When the AlGaN (25% Al)/AlGaN (81.25% Al) heterojunction, coherently strained to (10$\bar{1}$0)-oriented Al$_{0.625}$Ga$_{0.375}$N is calculated with HSE06 + SOC, the conduction band offset (Al$_{0.8125}$Ga$_{0.1875}$N relative to Al$_{0.25}$Ga$_{0.75}$N) is 0.634 eV, the computed band gap of Al$_{0.25}$Ga$_{0.75}$N is 3.89 eV and the computed band gap of Al$_{0.8125}$Ga$_{0.1875}$N is 5.03 eV.